Calculated properties

compound & symmetry & method & volume [Å³/atom] \\
\hline
PaPd2Sn & Fm-3m & DFT (r2SCAN) & 20.0 \\
orthorhombic RhCu$_2$Be$_2$ & Cmmm, orthorhombic & DFT (r2SCAN) & 10.4 \\
trigonal Cs$_3$Li$_2$Y$_5$O$_{10}$ & P3m1, trigonal & DFT (r2SCAN) & 16.4 \\
trigonal HfSnGeO$_6$ & P312, trigonal & DFT (r2SCAN) & 11.2 \\
tetragonal Au$_2$InGa$_2$Sn & P$\bar{4}$m2, tetragonal & r2SCAN+rVV10 & 21.3 \\
Cu4HgCdS4 & C2 & DFT (r2SCAN) & 18.9 \\
tetragonal LaRuGe & P4/nmm, tetragonal & DFT-PBEsol & 21.4 \\
cubic RaTe & Pm$\bar{3}$m, cubic & r2SCAN+rVV10 & 40.0 \\